Compound & Symmetry & System & Method & Remark & Volume [Å³/atom] \\
\hline
In8P7As & R3 & -2.4% uniaxial strain along [0001] & PBE+D3 & - & 23.9 \\
Fe3 Mn1 & Pm-3m, #221 & - & DFT (PBEsol) & doubtful & 10.5 \\
H2CoO2 & Cm & - & MACE-MPA-0 (machine-learned potential) & - & 8.2 \\
Zr4MoC5 & R-3m & +2.4% uniaxial strain along [0001] & DFT (PBEsol) & - & 12.3 \\
ordered W$_{0.5}$Mo$_{0.5}$O$_3$ & P4/mmm, #123 & - & PET-MAD-S 1.6 (machine-learned potential) & - & 13.6 \\
N6 Nb5 Ti1 & Cmmm, #65 & - & WC & - & 10.5 \\
C1 Hf3 N2 & P2/m, #10 & +2% biaxial strain in the (100) plane & PET-OMAD-S (machine-learned potential) & - & 12.0 \\
Pb3 S2 Se1 & P-3m1, #164 & +1.6% biaxial strain in the (0001) plane & PET-MAD-S 1.6 (machine-learned potential) & - & 28.0 \\
B1 In1 N2 & P-4m2, #115 & - & revTPSS & - & 10.1 \\
ordered W$_{0.5}$Mo$_{0.5}$Se$_2$ & P-6m2, #187 & +2.4% biaxial strain in the (0001) plane & PBE+D3(BJ) & - & 20.6 \\
SnSi4C5 & R3m & - & GFN1-xTB (tight binding) & - & 11.7 \\
PbHgTe2 & P3m1 & - & DFT-LDA & - & 38.5 \\